{"compound": "monoclinic hafnium oxide", "space_group": "P21/c", "system": "nearest-neighbor H_{i}–Zr_{Hf} pair, total magnetic moment 1 μB for q = 0 and 0 μB for q = -1, metastable configuration at q = 0", "method": "r2SCAN", "remark": "one charge is never the lowest (negative U); the host also self-traps holes; from an extrapolated curve; such barriers missed their lab check, and real ones can be far lower", "classical barrier to hole trapping by the defect in charge state -1, from configuration-coordinate curves [eV]": 0.06}